Simulation summary

[HSE06] O vacancy in the vicinity of the a-InGa3Zn2O8/a-Al2O3 interface, 2.3 Å into the amorphous InGa3Zn2O8 from interface 2, total charge 0, reaction: the O vacancy + H2 → 2 H on its cations (remark: one path at one site in one model; not checked against measurements): final-state energy, E_FS, with the bare neutral site and H2 in the gas phase as the energy zero = 0.05 eV
[RPBE] O vacancy in the vicinity of the a-InGaZn4O7/a-HfO2 interface, 1.8 Å into the amorphous InGaZn4O7 from interface 1, total charge 0, reaction: the O vacancy + H2 → 2 H on its cations (remark: one path at one site in one model; not checked against measurements): final-state energy, E_FS, with the bare neutral site and H2 in the gas phase as the energy zero = 1.40 eV